Crystal; Space group; Case; Functional; Result
VW₂Mo₅; I4/mmm; (110) face, W₂Mo₂-terminated, with VMo₃ beneath; r2SCAN; workfunction 4.7 eV
La₁₁Mn₃C₁₈; R3̄; (0001) face, La-terminated, with La₉Mn₃C₁₈ beneath, from the bulk band edges; r2SCAN; ionization energy 3.1 eV